{"compound": "zinc-blende BeS", "space_group": "F-43m", "system": "-1% biaxial strain in the (110) plane", "method": "DFT (PBEsol)", "V/N [A^3/atom]": 14}